r2SCAN ΔSCF on r2SCAN+rVV10 geometries gives a surface Hf atom (bonded to 5 O and F, and to Cl of the adsorbate; 3.4 Å below the adsorbate-free surface's top heavy atom) beside reacted Si2Cl6 (split into Cl5FSi2 (with F from the slab, on Hf) and Cl (on Hf)) on a-HfO2 (6.7 F/nm²) (surface coverage 0.84 nm⁻²) (remark: its lab check passed, but had no case like this; one small patch, and a learned potential made the glass; the surface is metastable, as it has a lower form; other products may be lower; less sure for a transition metal in a compound) a core-level Hf 4f7/2 binding-energy shift (relative to the substrate's own line) of 0.69 eV, an initial-state part of the Hf 4f7/2 shift (relative to the substrate's own line) of 0.64 eV and a final-state (screening) part of the Hf 4f7/2 shift (relative to the substrate's own line) of 0.05 eV.
r²SCAN gives an In atom (bonded to 6 O; 3.91 Å from the defect) at an O vacancy holding one H (charge -1; as H on metal; the missing O was bonded to 3 In; nearest metals In at 1.9 Å, In at 2.0 Å, In at 2.4 Å, In at 3.0 Å and Ga at 3.5 Å) in amorphous In-Ga-Zn oxide (In:Ga:Zn = 3:2:1) (remark: such values missed their lab check, which had only other elements; a learned potential made the glass; metals trap two of the electrons, and in HSE06 such forms are almost never as stable as charge +1; the sign means little, as η is near 1) a quadrupole coupling C_Q of ¹¹⁵In of -128 MHz and a field-gradient asymmetry η of 0.94.
HSE predicts that v_Be-Mg_Be in wurtzite beryllium oxide (space group #186) (minimum-energy geometry along the jump path) (remark: a rival form or path lies close; not checked against measurements) has a lowest principal value of the elastic dipole (positive if it expands the crystal) (charge -2, Fermi level at the valence band top) of 10.0 eV, a middle principal value of the elastic dipole (positive if it expands the crystal) (charge -2, Fermi level at the valence band top) of 24.9 eV and a highest principal value of the elastic dipole (positive if it expands the crystal) (charge -2, Fermi level at the valence band top) of 25.0 eV.
r2SCAN+rVV10 predicts that the band of the Si-O stretch of O bonded to two Ga and Si (one mode per cell) at the reacting site after the step SiMe3(NMe2) → SiMe3* + NMe2* on bare (010) facet of β-phase Ga2O3 (cell covering 1.4 square nanometres) (remark: not checked against measurements; the product may have lower forms) has an infrared intensity (per cell, field normal to the surface) of 23 km/mol.
HSE06 ΔSCF gives a Si atom (bonded to 1 F at 1.65 Å, 1 N at 1.76 Å and 2 Si at 2.35 to 2.42 Å; bonded to the added F; 1.1 Å into the Si from the interface) at an N vacancy with added 2 F (charge +1; 0.2 Å into the Si from the interface) in a stack of Si3N4 on Si(001) (remark: atoms' shifts narrowly missed their lab check; one small model of the interface; the frozen core made Si's shifts 12% too large in test molecules) a core-level Si 2p binding-energy shift (relative to the same atom without the defect) of 0.67 eV.
r2SCAN+rVV10//rev-vdW-DF2 gives the dissociation of adsorbed HCOOH into adsorbed COOH and H on Mo(321) with 2.4 preadsorbed Cp ligands per nm² (1.67 nm² of surface per periodic cell) (remark: the same calculation in rev-vdW-DF2 missed its lab check on clean surfaces' barriers; the layer has a lower arrangement that the search missed; the barrier may be far too high, as the path may not begin at the reactant's lowest pose; the clean surface's cell may differ in width) an energy of the transition state less that on the clean surface, both relative to the gas of 0.47 eV.
GGA-PBEsol predicts that the step along [1-10] on the (110) surface of Rh (space group Fm-3m) (unreconstructed, one layer high, from the vicinal (7 7 -1) surface with terraces 13.2 Å wide) (remark: the same calculation in r2SCAN+rVV10 missed its lab check; not converged with the slab's thickness or the k-mesh) has a step formation energy per period of 1 meV and a step formation energy per length of 0.6 meV/Å.
r²SCAN gives v_Si in zircon-type ZrSiO4 (net spin moment: 0 μB for charge -2, 1 μB for charge -3, metastable defect configuration for charge -3) (remark: one charge is never the lowest (negative U)) a mass-weighted displacement ΔQ between the charge states (-2/-3) of 2.31 amu^½ Å and a largest displacement of an atom between the charge states (-2/-3) of 0.15 Å.
optB86b-vdW on r2SCAN geometries gives Ag_Al in AlSc (space group #221) (Δμ_i ≤ 0 and vacancy E_f ≥ 0 as the only bounds on the rich limits, no limits from other compounds) (remark: not checked against measurements) a solution energy (Sc-rich, Ag from bulk Ag) of -0.57 eV and a solution energy (Al-rich, Ag from bulk Ag) of 0.39 eV.
optB86b-vdW on r2SCAN geometries gives Li diffusing by the vacancy mechanism in palladium silicide (Pd2Si) (space group #189) (Pd-substitutional, in a pair with V_Pd, rich limits at Δμ_i = 0 or zero vacancy formation energy, whichever is reached first, without other compounds) (remark: the same calculation in r2SCAN missed its lab check; the whole cell distorts, so it may depend on the cell's size; diffusion in real samples may be far faster) an activation energy of diffusion with equilibrium vacancies (Pd-rich) of 2.84 eV and an activation energy of diffusion with equilibrium vacancies (Si-rich) of 1.83 eV.
r2SCAN with HSE06 band edges predicts that Nb on La's site in rhombohedral LaAlO3 (space group R-3c) (with the pure elements as reservoirs) (remark: not checked against measurements) has a formation energy with Fermi level in mid gap of 5.09 eV and a most stable charge with Fermi level in mid gap of 2 e.
r2SCAN+rVV10 predicts that a surface Si atom (bonded to 4 Ti and Si, and to C of the adsorbate; level with the adsorbate-free surface's top heavy atom) beside intact adsorbed CF on clean (001) face of TiSi2 in the C54 structure (surface coverage 0.64 nm⁻²) (remark: the thin slab distorts; the surface is metastable, as it has a lower form; at best metastable, as a reacted form is lower) has a shortest bond length Si-Ti of 2.54 Å, a longest bond length Si-Ti of 2.82 Å, a bond length Si-Si of 2.58 Å and a bond length Si-C (to the adsorbate) of 1.86 Å.